Computed values

Crystal	Space group	Theory	Remark	Energy of mixing from CoSi2 and RhSi2 in the I4/mcm structure [meV/atom]
Co<sub>3</sub>RhSi<sub>8</sub>	P422, tetragonal	MS2	doubtful: it includes the strain energy of another functional's geometry	21.43